{"formula": "IrNi (001) surface", "sg": "#141", "case": "5.6 Å thick film", "xc": "PBEsol", "surface energy [J/m2]": 3.27}
{"formula": "Ca3PdIn3Sn2 (10-10) surface", "sg": "#189", "case": "13.1 Å thick film", "xc": "SevenNet-l3i5 (machine-learned potential)", "surface energy [J/m2]": 0.50}
{"formula": "Mo6Ni7", "sg": "R-3m", "case": "(10-11) surface, 8.0 Å film", "xc": "LDA", "remark": "doubtful: it includes the strain energy of another functional's geometry", "surface energy [J/m2]": 3.45}
{"formula": "In2Te (010) surface", "sg": "#12", "case": "10.9 Å thick film", "xc": "PBEsol", "surface energy [J/m2]": 0.35}